At the rev-vdW-DF2 level, Cu(dmap)2 adsorbed on Al-terminated θ-CuAl2(001) precovered with 1.1 dmap per nm² (1.83 nm² cell, dmap: 1-dimethylamino-2-propoxide) (remark: the surface itself rearranges) shows a shortest Cu–Al bond length between adsorbate and surface of 2.31 Å, a shortest O–Al bond length between adsorbate and surface of 1.84 Å, a shortest N–Al bond length between adsorbate and surface of 2.27 Å, a length of the longest C-C bond within the adsorbed species of 1.54 Å, a longest copper-oxygen bond length in the adsorbate of 2.21 Å and a C-O bond length of the adsorbed species of 1.41 Å.